Calculated properties

tetragonal ScPd$_2$Ag (#123) was studied in PET-OMat-S (machine-learned potential), where its elastic tensor component C$_{44}$ equals 67.90 GPa, its ν$_{VRH}$ equals 0.322, its polycrystalline longitudinal sound velocity equals 4.628 km/s, its polycrystalline transverse sound velocity equals 2.374 km/s and its Debye temperature from elastic constants equals 309.9 K.

Within PBEsol, tetragonal TiNbGe$_2$As$_2$ (#99) is found to have a min. optical phonon freq. at Γ (imag. as negative) of 110.8 cm⁻¹.